Simulation summary

At the PET-MAD-S 1.6 (machine-learned potential) level, wurtsalt N2ZnZr ((0001) in-plane biaxial strain of +1.5%) shows a ΔE vs. the undeformed cell of 7.343 meV atom⁻¹ and an avg. in-plane stress (+ = tension) of 6.268 GPa.
At the PBEsol level, H4KPt2Rb3 [P-4m2, no. 115] (uniaxial strain ∥ [100]: -2.4%, transverse dimensions constant) shows a ΔE vs. the undeformed cell of 1.638 meV atom⁻¹ and a longitudinal stress in uniaxial tension (+) or compression (−) of -0.885 GPa.
At the N12 level, Al2Ru [I4/mmm, no. 139] (uniaxially strained by +1.5% along [001]) shows a ΔE vs. the undeformed cell of 1.763 meV atom⁻¹ and a longitudinal stress in uniaxial tension (+) or compression (−) of 2.686 GPa.
At the PET-OMAD-S (machine-learned potential) level, Cd5SSeTe3 [R3m, no. 160] (uniaxially strained by +0.8% along [0001]) shows a ΔE vs. the undeformed cell of 0.346 meV atom⁻¹ and a longitudinal stress in uniaxial tension (+) or compression (−) of 0.450 GPa.
At the GFN1-xTB (tight binding) level, GaRh7 [Fm-3m, no. 225] (uniaxially strained by +0.8% along [001]) shows a ΔE vs. the undeformed cell of 0.648 meV atom⁻¹ and a longitudinal stress in uniaxial tension (+) or compression (−) of 1.433 GPa.
At the LDA level, hcp aluminum (uniaxial strain ∥ [0001]: +1.6%, transverse dimensions constant) (remark: doubtful) shows a ΔE vs. the undeformed cell of 1.968 meV atom⁻¹.
At the r²SCAN level, α-BaHfO8P2 (uniaxial strain ∥ [001]: +1.5%, transverse dimensions constant) shows a ΔE vs. the undeformed cell of 1.172 meV atom⁻¹ and a longitudinal stress in uniaxial tension (+) or compression (−) of 1.655 GPa.
At the rigid-ion Morse (force field) level, rutile germania (uniaxially strained by +1.6% along [110]) shows a ΔE vs. the undeformed cell of 3.127 meV atom⁻¹ and a longitudinal stress in uniaxial tension (+) or compression (−) of 6.518 GPa.
At the PET-OMat-S+D3(BJ) (machine-learned potential) level, beta-indium monoselenide [P6_3/mmc, no. 194] (uniaxially strained by +1% along [1-100]) shows a ΔE vs. the undeformed cell of 0.486 meV atom⁻¹ and a longitudinal stress in uniaxial tension (+) or compression (−) of 0.520 GPa.
According to r²SCAN+rVV10, 3R graphite (carbon) (uniaxially strained by -1% along [11-20]) has a ΔE vs. the undeformed cell of 2.984 meV atom⁻¹ and a longitudinal stress in uniaxial tension (+) or compression (−) of -11.04 GPa.
At the MACE-MPA-0 (machine-learned potential) level, Al3Ir2NiTi3 [P-62m, no. 189] ((0001) in-plane biaxial strain of +3%) shows a ΔE vs. the undeformed cell of 18.49 meV atom⁻¹ and an avg. in-plane stress (+ = tension) of 6.532 GPa.
At the r²SCAN level, BaB2GeO6 [R-3] (+1.5% uniaxial strain along [0001]) shows a ΔE vs. the undeformed cell of 0.632 meV atom⁻¹ and a longitudinal stress in uniaxial tension (+) or compression (−) of 1.191 GPa.
At the PET-OMAD-S (machine-learned potential) level, CdHgSe4Zn2 [P3m1, no. 156] (strained +2.25% in shear between [11-20] and [1-100]) shows a ΔE vs. the undeformed cell of 0.708 meV atom⁻¹ and a shear stress of 0.394 GPa.
According to r²SCAN, Al2BaGa2O8Sr [P-3, no. 147] ((0001) in-plane biaxial strain of -0.5%) has a ΔE vs. the undeformed cell of 0.514 meV atom⁻¹ and an avg. in-plane stress (+ = tension) of -1.186 GPa.
According to rev-vdW-DF2, Janus SnSSe [P3m1] (+1% uniaxial strain along [11-20]) has a ΔE vs. the undeformed cell of 0.722 meV atom⁻¹ and a longitudinal stress in uniaxial tension (+) or compression (−) of 0.928 GPa.
According to PET-OMAD-S (machine-learned potential), Cd2MgS3 [I-4m2, no. 119] (uniaxially strained by +1.5% along [001]) has a ΔE vs. the undeformed cell of 0.441 meV atom⁻¹ and a longitudinal stress in uniaxial tension (+) or compression (−) of 0.403 GPa.